formula; system; theory; remark; result
B-doped GaAs (F-43m, 3.4×10²⁰ cm⁻³, 1.56% of Ga sites substituted); periodic dopants in the neutral charge state, lattice vectors of the r2SCAN-relaxed undoped host, spin-orbit effects omitted; r2SCAN; not checked against measurements; scattering potential of the dopant for conduction electrons (product of cell volume and r.m.s. matrix element, wave vector change 0.96 Å⁻¹, 0.43 eV from the band edge) 100 eV Å³
B-doped GaAs (F-43m, 6.9×10²⁰ cm⁻³, 3.12% of Ga sites substituted); periodic dopants in the neutral charge state, lattice vectors of the r2SCAN-relaxed undoped host, spin-orbit effects omitted; LAK on r2SCAN geometries; not checked against measurements; scattering potential of the dopant for conduction electrons (product of cell volume and r.m.s. matrix element, wave vector change 0.96 Å⁻¹, 0.42 eV from the band edge) 97 eV Å³
oxygen-doped 2H-WSe₂ (P63/mmc) at a doping level of 3.2×10²⁰ atoms/cm³ (1% Se-site substitution); ordered uncharged dopants in a bulk layered crystal, r2SCAN+rVV10-optimized lattice of the undoped material, spin-orbit effects ignored; r2SCAN on r2SCAN+rVV10 geometries; not checked against measurements; scattering potential of the dopant for conduction electrons (product of cell volume and r.m.s. matrix element, wave vector change 0.76 Å⁻¹, 0.01 eV from the band edge) 10 eV Å³
InP (F-43m) with Al on 3.12% of the In sites (6.1×10²⁰ cm⁻³); periodic array of neutral dopants, at the undoped r2SCAN+rVV10 lattice, no spin-orbit coupling; r2SCAN; not checked against measurements; scattering potential of the dopant for conduction electrons (product of cell volume and r.m.s. matrix element, wave vector change 0.93 Å⁻¹, 0.90 eV from the band edge) 31 eV Å³
MgZnO₂ (Pmc2₁) with Nb replacing 3.12% of the Mg atoms, a dopant density of 6.6×10²⁰ cm⁻³; ordered alloy, periodically repeated neutral dopants, lattice constants fixed at the undoped r2SCAN values, no SOC; r2SCAN; not checked against measurements; scattering potential of the dopant for conduction electrons (product of cell volume and r.m.s. matrix element, wave vector change 0.56 Å⁻¹, 0.78 eV from the band edge) 65 eV Å³
Nb-doped α-Ga₂O₃ (R-3c) with 3.12% of the Ga sites substituted (1.3×10²¹ cm⁻³); periodic dopants in the neutral charge state, lattice vectors of the r2SCAN-relaxed undoped host, spin-orbit effects omitted; TASK on r2SCAN geometries; not checked against measurements; scattering potential of the dopant for conduction electrons (product of cell volume and r.m.s. matrix element, wave vector change 0.70 Å⁻¹, 1.31 eV from the band edge) 45 eV Å³
F-doped α-Ga₂O₃ (R-3c) with 4.17% of the O sites substituted (2.6×10²¹ cm⁻³); periodic dopants in the neutral charge state, lattice vectors of the r2SCAN-relaxed undoped host, spin-orbit effects omitted; LAK on r2SCAN geometries; not checked against measurements; scattering potential of the dopant for conduction electrons (product of cell volume and r.m.s. matrix element, wave vector change 0.86 Å⁻¹, 1.91 eV from the band edge) 18 eV Å³
I-doped CdTe (F-43m, 9.0×10²⁰ cm⁻³, 6.25% of Te sites substituted); neutral dopants in a periodic supercell, lattice constants fixed at the undoped r2SCAN+rVV10 values, without SOC; r2SCAN; not checked against measurements; scattering potential of the dopant for conduction electrons (product of cell volume and r.m.s. matrix element, wave vector change 0.96 Å⁻¹, 1.06 eV from the band edge) 19 eV Å³
SiC (polytype 3C, space group F-43m, dopant Se, C-site dopant occupancy 6.25%, concentration 3.0×10²¹ cm⁻³); periodic dopants in the neutral charge state, lattice vectors of the r2SCAN-relaxed undoped host, spin-orbit effects omitted; HSE06 on r2SCAN geometries; not checked against measurements; scattering potential of the dopant for conduction electrons (product of cell volume and r.m.s. matrix element, wave vector change 1.44 Å⁻¹, 0.00 eV from the band edge) 160 eV Å³
N-doped InAs (F-43m, 6.25% of As sites substituted, 1.1×10²¹ cm⁻³); neutral dopants in a periodic supercell, lattice constants fixed at the undoped r2SCAN+rVV10 values, without SOC; r2SCAN; "not checked against measurements; the doped cell's gap is inverted; the doped cell is a semimetal"; scattering potential of the dopant for conduction electrons (product of cell volume and r.m.s. matrix element, wave vector change 1.03 Å⁻¹, 1.19 eV from the band edge) 120 eV Å³
anatase TiO₂ (I41/amd) containing 1.8×10²¹ cm⁻³ substitutional H on O sites (3.12% site fraction); periodic dopants in the neutral charge state, lattice vectors of the r2SCAN-relaxed undoped host, spin-orbit effects omitted; TASK on r2SCAN geometries; not checked against measurements; scattering potential of the dopant for conduction electrons (product of cell volume and r.m.s. matrix element, wave vector change 0.66 Å⁻¹, 0.12 eV from the band edge) 10 eV Å³